At the HISS level, V_P near the HfO2/InP(001) interface with In termination (2.0 Å into the InP from interface 2, the lower cation-terminated (001) face of InP against HfO2, at a site bonded to 4 In) (remark: one site in one model; the defect moves or rebonds away from this site; includes a wider rearrangement of the stack; not converged with the cell's size; the same calculation in HSE06 missed its lab check) shows an effective correlation energy U (negative for negative-U behavior), charge state -2 of -0.50 eV and an effective correlation energy U (negative for negative-U behavior), charge state -3 of 0.94 eV.
According to RPBE//rev-vdW-DF2, the surface reaction Si3H8_ad → SiH3SiHSiH3_ad + H_ad on Si-terminated Mo3Si(110) in the presence of 5.9 coadsorbed I per nm² (1.35 nm² cell) (remark: not checked against measurements; it may split as it lands; an adsorbate has partly split) has a reaction energy relative to isolated adsorbed species, without coadsorbate interactions of 1.89 eV.